Calculated properties

a free-standing (100) slab of nonpolar orthorhombic (Pbcn) HfO$_{2}$ with 6 cation layers (4.9 × 5.7 × 5.2 Å cell setting, -1.5% equibiaxial strain, adsorbate-free) was studied in r²SCAN on r²SCAN+rVV10 geometries (remark: not checked against measurements), where its γ$_{surf}$ (mean of both faces, relative to the equally strained crystal) equals 2.25 J m-2, its relative energy (unstrained monoclinic P21/c bulk taken as zero) equals 781.2 meV per cation, its bulk energy difference ΔE (equally strained parent crystal minus unstrained monoclinic P21/c) equals 107.4 meV per cation and its magnitude of the vacuum potential step across the slab equals 0.00 eV.
an isolated slab with 8 metal-atom layers built from bulk P21/c ZrO$_{2}$ in the ($\bar{1}$01) orientation (1 × (O → NH) per face per cell, cell area 35 Å²) was studied in PBEsol on r²SCAN+rVV10 geometries (remark: not checked against measurements), where its γ$_{surf}$ (mean of both faces, relative to the crystal and free NH3 and H2O at 0 K) equals 1.82 J m-2, its energy with respect to the bulk monoclinic (P21/c) phase and isolated NH$_{3}$ and H$_{2}$O molecules at 0 K equals 501.7 meV per cation and its E$_{sub}$ per O replaced by NH (referenced to the clean slab, NH$_{3}$ consumed, H$_{2}$O formed, negative if favored) equals 1.051 eV.
an unsupported 8-cation-layer slab model of the (110) surface of cubic fluorite CeO$_{2}$ (Fm-3m) (each surface carrying 4 added H$_{2}$O per 42 Å²) was studied in one-shot HSE06 on r²SCAN+rVV10 orbitals and geometries (remark: the same calculation in r2SCAN+rVV10 missed its lab check), where its γ$_{surf}$ (mean of both faces, relative to the crystal and free H2O at 0 K) equals -0.12 J m-2 and its ΔE$_{ads}$ per H$_{2}$O vs. the bare slab (exothermic if negative) equals -0.837 eV.
a Ni$_{2}$Si(110) slab (space group Pnma) (outer planes as cut: Si/Si/Ni/Ni at depths of 0.0/0.2/0.4/0.7 Å, axes: 5.0 × 3.7 × 7.0 Å) was studied in optB88-vdW//rev-vdW-DF2 (remark: not checked against measurements), where its γ$_{surf}$ (at mid-range chemical potentials) equals 2.02 J m-2.
Within one-shot HSE06 on r²SCAN+rVV10 orbitals and geometries, an unsupported (01$\bar{1}$2) slab of corundum-type α-Al$_{2}$O$_{3}$ (space group R$\bar{3}$c) containing 8 cation layers (indices referred to a 4.8 × 4.8 × 13.0 Å cell, 1 O adsorbed as peroxide per 24 Å² surface cell on each side) (remark: not checked against measurements) is found to have a γ$_{surf}$ (mean of both faces, relative to the crystal and free O2 at 0 K) of 2.61 J m-2, a ΔE vs. bulk α phase (R$\bar{3}$c) + free O$_{2}$ at 0 K of 495.5 meV per cation, a ΔE$_{rxn}$ for bare film + O$_{2}$ → surface peroxide, per O added (negative if exothermic) of 1.231 eV and a Δ(E$_{vac}$ − E$_{VBM}$) relative to the bare film (bulk VBM, mean of the two faces) of 1.47 eV.
Within r²SCAN on r²SCAN+rVV10 geometries, an isolated slab with 5 metal-atom layers built from bulk P21/c Hf$_{0.5}$Zr$_{0.5}$O$_{2}$ in the (111) orientation (interleaved Hf and Zr planes, top and bottom surfaces each with 3 HCl adsorbed per 49 Å² cell) (remark: not checked against measurements) is found to have a γ$_{surf}$ (mean of both faces, relative to the crystal and free HCl at 0 K) of 0.05 J m-2, an energy with respect to the bulk monoclinic (P21/c) phase and isolated HCl at 0 K of 16.5 meV per cation and a ΔE$_{ads}$ per HCl vs. the bare slab (exothermic if negative) of -1.382 eV.
a (10$\bar{1}$0) slab in vacuum with 6 cation layers cleaved from bulk wurtzite ZnO (space group P6_3mc) (2×1 in-plane cell, 1 excess O bonded as peroxide on each of the two surfaces per 34 Å²) was studied in LDA on r²SCAN+rVV10 geometries (remark: not checked against measurements), where its γ$_{surf}$ (mean of both faces, relative to the crystal and free O2 at 0 K) equals 1.48 J m-2, its formation energy from bulk wurtzite (P63mc) and free O$_{2}$ molecules at 0 K equals 258.9 meV per cation, its ΔE$_{rxn}$ for bare film + O$_{2}$ → surface peroxide, per O added (negative if exothermic) equals 0.730 eV and its magnitude of the vacuum potential step across the slab equals 0.00 eV.
In experiments on W (bcc, Im-3m), the mean surface energy is 2.8 J/m². a W(750) slab (space group Im$\bar{3}$m) (non-reconstructed, misoriented from the (110) plane) was studied in r²SCAN+rVV10 on rescaled PBEsol geometries (remark: not checked against measurements), where its γ$_{surf}$ equals 4.19 J m-2.
Within r²SCAN+rVV10//rev-vdW-DF2, a WSi$_{2}$(103) slab (space group I4/mmm) (axes: 3.2 × 3.2 × 7.9 Å) (remark: not checked against measurements) is found to have a γ$_{surf}$ of 2.86 J m-2.
Within rev-vdW-DF2, a TiSi$_{2}$(113) slab (space group Fddd) (outer planes as cut: Si/Si/Si/Ti at depths of 0.0/0.2/0.8/1.0 Å, axes: 4.8 × 8.3 × 8.5 Å) (remark: not checked against measurements) is found to have a γ$_{surf}$ (at mid-range chemical potentials) of 1.97 J m-2, a γ$_{surf}$ (Si-poor limit) of 1.99 J m-2 and a γ$_{surf}$ (Si-rich limit) of 1.96 J m-2.
a HfSi(001) slab (space group Pnma) (outer planes as cut: Hf/Si/Si/Hf at depths of 0.0/0.1/1.2/1.3 Å, axes: 6.9 × 3.8 × 5.2 Å) was studied in optB88-vdW//rev-vdW-DF2 (remark: not checked against measurements), where its γ$_{surf}$ equals 1.94 J m-2.
Within r²SCAN+rVV10, a substrate-free SnO$_{2}$ film (tetragonal rutile, P42/mnm) with (001) orientation and 7 layers of cations (no adsorbates) (remark: not checked against measurements) is found to have a γ$_{surf}$ (mean of both faces) of 2.37 J m-2, a formation energy from the bulk rutile polymorph (P42/mnm) of 954.1 meV per cation and a magnitude of the vacuum potential step across the slab of 0.01 eV.
Within r²SCAN on r²SCAN+rVV10 geometries, a (0001) slab in vacuum with 2 cation layers cleaved from bulk wurtzite GaN (space group P6_3mc) ((2×2) surface cell, OH⁻ on the positive face and H⁺ on the negative face, 3 of each added per 35 Å²) (remark: not checked against measurements) is found to have a γ$_{surf}$ (mean of both faces, relative to the crystal and free H2O at 0 K) of 0.17 J m-2 and a formation energy from bulk wurtzite (P63mc) and free H$_{2}$O molecules at 0 K of 95.6 meV per cation.
As measured, Cu (Fm-3m) has a mean surface energy of 1.72 J/m² (solid at melting point). Within LDA on rescaled PBEsol geometries, a Cu(132) slab (space group Fm$\bar{3}$m) (non-reconstructed, misoriented from the (111) plane) (remark: not checked against measurements) is found to have a γ$_{surf}$ of 2.10 J m-2.
Within PBEsol on r²SCAN+rVV10 geometries, a substrate-free ultrathin film of anatase-type TiO$_{2}$ (parent space group I41/amd, (100) orientation, 12 cation layers) (no adsorbates) (remark: not checked against measurements) is found to have a γ$_{surf}$ (mean of both faces) of 0.70 J m-2 and a magnitude of the vacuum potential step across the slab of 0.02 eV.
a Ru(20$\bar{2}$1) slab (space group P6$_{3}$/mmc) (vicinal surface without reconstruction, (10$\bar{1}$1) terraces ending in two closely spaced planes, edge termination most favoured by PBEsol, whose most undercoordinated atom is 8-coordinate Ru) was studied in r²SCAN+rVV10 on rescaled PBEsol geometries (remark: not checked against measurements), where its γ$_{surf}$ equals 3.62 J m-2.